Simulation summary

| compound | system | theory | remark | reaction barrier measured from the free molecule and the empty glass [eV] | E_TS − E(lowest state of the molecule beside the bond) [eV] |
|---|---|---|---|---|---|
| a-GeSe | reaction Ge-Se + H2O → Ge-OH + H-Se of one molecule with one Ge-Se bond, for one 2.4 Å Ge–Se bond selected for low product energy, attacked Ge coordinated by 4 Se, leaving Se by 2 Ge, Ge–Se–Ge angle 94° | r2SCAN+rVV10 | barely checked against measurements; a learned potential made the glass; probably about 0.2 eV too low, to judge by coupled cluster on molecules; a higher saddle may lie on the way | 0.76 | 0.93 |